First-principles data

LC-ωPBE-D3(BJ)/SMD//B3LYP-D4 predicts that the Ti–O bond-breaking reaction in the etching of TiO₂ by aqueous HF₂⁻ with NH₄⁺, modeled by the Ti(OH)₃-OTi(OH)₃ cluster (3 further explicit waters, etchant at 1 mol/L, its parts already together, a path on which the metal first binds the new group) (remark: this method missed its lab check; includes the metal's uptake of water; the metal may hold too few waters; forms with a further bridge, which can be much lower, were left out) has a reactant-complex free energy at 25 °C, referenced to the free reactants of 8.0 kJ/mol, a Gibbs free energy of the first transition state (Ti-F bond formation and H transfer) relative to the separated reactants at 25 °C of 14.5 kJ/mol, a free energy of intermediate 1 (bond not yet cleaved, new ligand other than water bound to the metal) at 25 °C with respect to the separated reactants of -26.5 kJ/mol, a ΔG_TS2 relative to the free reactants (Ti-F bond forming, T = 25 °C) of -17.3 kJ/mol and a G(TS3, H transfer) − G(isolated reactants) at 25 °C of -18.8 kJ/mol. LC-ωPBE-D3(BJ)/SMD//B3LYP-D4 gives the aqueous cleavage of the Si-Si bond of SiH2-Si on an edge of a ten-atom cage cut from silicon and capped with H, as on a (100) face (a cluster model of silicon) by HF2⁻ with NH4⁺ (3 further explicit waters, etchant at 1 mol/L, its parts already together, associative path) (remark: this method missed its lab check) a reactant-complex free energy at 25 °C, referenced to the free reactants of 19.9 kJ/mol, a free energy of TS1 with respect to the isolated reactants at 25 °C (Si–F formation with 2 H transfers) of 79.5 kJ/mol, a ΔG of the first intermediate (adduct) vs. separated reactants at 25 °C of 69.4 kJ/mol, a second-intermediate free energy referenced to the free reactants (bond broken, entering group bonded to the centre, 25 °C) of 114.6 kJ/mol, a G(TS3, H transfer) − G(isolated reactants) at 25 °C of 117.1 kJ/mol and a ΔG of the product complex vs. separated reactants (25 °C) of -27.8 kJ/mol. PBE0-D3(BJ)/SMD//B3LYP-D4 gives the Si–H oxidation reaction between SiH₃-H and H₂SO₅ in water (3 further explicit waters, etchant at 1 mol/L, its parts already together, one-step oxidation) (remark: this method missed its lab check) a reactant-complex free energy at 25 °C, referenced to the free reactants of 25.2 kJ/mol, a ΔG‡ vs separated reactants (Si–O and H–O formation, Si–H and O–O cleavage, transfer of 2 H, 25 °C) of 122.3 kJ/mol and a ΔG of the product complex vs. separated reactants (25 °C) of -406.6 kJ/mol. ωB97M-V/C-PCM//B3LYP-D4 gives the aqueous cleavage of the Si-Si bond of Si(OH)3-SiH2PH2 (a cluster model of phosphorus-doped silicon) by water (3 further explicit waters, in pure water, associative path) (remark: this method missed its lab check) a reactant-complex free energy at 25 °C, referenced to the free reactants of 8.9 kJ/mol, a ΔG of the first intermediate (adduct) vs. separated reactants at 25 °C of 56.0 kJ/mol, a ΔG(TS2) vs. separated reactants (Si-Si breaks, H transfer, 25 °C) of 99.9 kJ/mol, a second-intermediate free energy referenced to the free reactants (bond broken, entering group bonded to the centre, 25 °C) of 76.4 kJ/mol and a ΔG of the product complex vs. separated reactants (25 °C) of -98.5 kJ/mol.